{"formula": "Ir2In3", "case": "(0001) film, t ≈ 11 Å, outermost In atoms replaced with Cd", "xc": "DFT-HSE06", "mean density of states in a window of roughly ±0.2 eV centred on E_F [states/eV per atom]": 0.318}
{"formula": "Sc3Ni4Ge2Si2", "sg": "Immm", "case": "neutral antisite Ge on the Si sublattice, 33 atoms/cell", "xc": "MGGAC", "mean density of states in a window of roughly ±0.4 eV centred on E_F [states/eV per atom]": 0.475}
{"formula": "Ba2MgAu3Ge4", "sg": "P-4m2", "case": "Si atom occupying a Ge lattice site (site 1 of 3), 1 of 16 replaced", "xc": "DFT-r2SCAN", "a-axis lattice constant [Å]": 4.569, "cell length c [Å]": 11.01, "mean dopant-site bond length (CN = 4) [Å]": 2.561, "atomic volume change ΔΩ/Ω_0 [%]": -0.314}
{"formula": "InMnGaF6(11-20) surface", "sg": "P312", "case": "5.4 Å thin film", "xc": "r2SCAN+rVV10", "maximum atom-resolved spin moment [Bohr magnetons]": 4.313}
{"formula": "Cs2As2P", "sg": "Fmmm", "xc": "PET-OMat-S (machine-learned potential)", "average volume per atom [Å³ per atom]": 41}
{"formula": "NbSnPtS6", "sg": "P3m1", "case": "neutral native Sn interstitial, 36-atom supercell, referenced to the pure elements", "xc": "rev-vdW-DF2", "remark": "doubtful: it includes the strain energy of another functional's geometry", "defect formation enthalpy ΔH_f [eV]": 0.7}
{"formula": "Ti8GaC4", "sg": "C2/m", "xc": "DFT-HSE06", "mean density of states in a window of roughly ±0.4 eV centred on E_F [states/eV per atom]": 0.402}
{"formula": "Na3Ba3PBi2", "sg": "P31m", "case": "neutral Na vacancy, 27-atom supercell, referenced to the pure elements", "xc": "r2SCAN+D3(BJ)", "defect formation enthalpy ΔH_f [eV]": 1.5}
{"formula": "Pt12Al3Ga", "sg": "P-42m", "xc": "DFT-PBEsol", "mean density of states in a window of roughly ±0.4 eV centred on E_F [states/eV per atom]": 0.521, "E_mix (ref. Pt3Al and Pt3Ga, both I4/mcm) [meV/atom]": -0.032}
{"formula": "Co3Ga2Al2", "sg": "R-3m", "xc": "SOGGA", "mean density of states in a window of roughly ±0.2 eV centred on E_F [states/eV per atom]": 0.700}
{"formula": "InSnTe", "sg": "R-3m", "case": "sheet, 2-layer-thick film", "xc": "rev-vdW-DF2", "work function Φ [eV]": 5.0}
{"formula": "Hf3SiN", "sg": "Cmcm", "case": "(110) surface, 9.6 Å film", "xc": "DFT-PBEsol", "mean density of states in a window of roughly ±0.2 eV centred on E_F [states/eV per atom]": 0.702}
{"formula": "Rb2ReI6", "sg": "Fm-3m", "xc": "DFT-HSE06", "remark": "not the ground state", "heat of formation [eV atom⁻¹]": -0.9}
{"formula": "PtAgCu5Al", "sg": "R3m", "xc": "DFT-PBEsol", "min. optical phonon freq. at Γ (imag. as negative) [cm-1]": 80.63}
{"formula": "GaAl3SbPAs2", "sg": "Amm2", "xc": "DFT-HSE06", "hole eff. mass (directional harmonic avg.) [m₀]": 0.203, "Voigt–Reuss–Hill shear modulus [GPa]": 42.94, "Young's modulus (Voigt–Reuss–Hill average) [GPa]": 107.5, "E_mix (ref. GaAl3P2As2 and GaAl3Sb2As2, both Amm2) [meV/atom]": 14.58, "ν_H": 0.252, "theoretical Vickers hardness (H_v, empirical model) [GPa]": 6.484}
{"formula": "Ba2Rh", "sg": "P-3m1", "xc": "DFT-r2SCAN", "heat of formation [eV atom⁻¹]": -0.2}
{"formula": "Li2TlI3", "sg": "P-4m2", "case": "Cd atom occupying a Tl lattice site, 1 of 4 replaced", "xc": "DFT-PBEsol", "substitution energy E_sub [eV]": 1.6}
{"formula": "Mg2Ge(10-10) surface", "sg": "P-62m", "case": "6.2 Å thin film", "xc": "DFT-r2SCAN", "surface formation energy [J/m2]": 0.9}
{"formula": "Nb5W4Al", "sg": "P4/mmm", "case": "neutral W vacancy (14-fold site), 40-atom supercell, referenced to the pure elements", "xc": "DFT-r2SCAN", "defect formation enthalpy ΔH_f [eV]": 2.8}
{"formula": "Y3O", "sg": "P6_322", "case": "neutral native Y interstitial, Y-rich environment, 24 atoms per supercell", "xc": "r2SCAN+D3(BJ)", "defect formation enthalpy ΔH_f [eV]": 2.4}
{"formula": "Sc6IrCo5(0 1 0) surface", "sg": "Cmmm", "case": "6.6 Å thin film", "xc": "SevenNet-0 (machine-learned potential)", "surface formation energy [J/m2]": 1.7}
{"formula": "Zr2WVC4(11-20) surface", "sg": "R3m", "case": "7.9 Å thin film", "xc": "N12", "work function Φ [eV]": 3.2}
{"formula": "Rb2GeAs2", "sg": "Ibam", "case": "S atom occupying an As lattice site, 1 of 12 replaced", "xc": "DFT-HSE06", "a-axis lattice constant [Å]": 7.344, "b lattice parameter [Å]": 13.91, "cell length c [Å]": 6.678, "atomic volume change ΔΩ/Ω_0 [%]": 0.128}
{"formula": "TaW2Mo(1 1 0) surface", "sg": "P4mm", "case": "6.7 Å thin film", "xc": "DFT-r2SCAN", "mean density of states in a window of roughly ±0.2 eV centred on E_F [states/eV per atom]": 0.933}
{"formula": "RuCo2Ni2Al5(1 1 0) surface", "sg": "P4mm", "case": "4.1 Å thin film", "xc": "DFT-PBEsol", "calculated bandgap [eV]": 0.0}
{"formula": "Ni3Al", "sg": "P63/mmc", "case": "neutral Al-on-Ni antisite, 24-atom cell", "xc": "DFT-HSE06", "mean density of states in a window of roughly ±0.4 eV centred on E_F [states/eV per atom]": 0.277, "spin polarization near the Fermi level [%]": -4.50, "maximum atom-resolved spin moment [Bohr magnetons]": 0.718}
{"formula": "SnMoSe3Te", "sg": "Pm", "xc": "HSE12s", "mean density of states in a window of roughly ±0.2 eV centred on E_F [states/eV per atom]": 0.300}
{"formula": "Co3NiCu4", "sg": "Amm2", "case": "neutral Co vacancy (next to 4 Co, 6 Cu and 2 Ni), 32-atom cell, from the pure elements", "xc": "PET-OMat-S (machine-learned potential)", "defect formation enthalpy ΔH_f [eV]": 1.2}
{"formula": "PdF5", "sg": "C2/c", "case": "neutral Pd vacancy, 36-atom cell, Pd-rich", "xc": "rVV10", "defect formation enthalpy ΔH_f [eV]": 6.4}
{"formula": "HfPdCu(1 1 0) surface", "sg": "P4/mmm", "case": "9.5 Å thin film", "xc": "DFT-r2SCAN", "work function Φ [eV]": 4.3}
{"formula": "V2Sn3Se10", "sg": "C2/m", "case": "sheet, 1-layer-thick film", "xc": "DFT-r2SCAN", "work function Φ [eV]": 5.8}
{"formula": "MnPt2Sn4", "sg": "R-3m", "xc": "DFT-HSE06", "mean density of states in a window of roughly ±0.4 eV centred on E_F [states/eV per atom]": 0.283, "spin polarization near the Fermi level [%]": 7.70, "maximum atom-resolved spin moment [Bohr magnetons]": 4.306}